Simulation summary

Within DFT (r2SCAN), the complex formed by a substitutional C impurity at the B site and a substitutional Be impurity at the B site (C_B–Be_B) in h-BN (expt. lattice, q = 0, sym. Cs) is found to have a length of the shortest C–N bond at the defect center of 1.325 Å and a net spin magnetic moment of 0 μB. Within RPBE at r2SCAN's lattice, C at an interstitial site (Cᵢ) in wurtzite AlN (P6₃mc) (q = +1, point group Cs) is found to have a C–N bond length at the defect of 1.250 Å.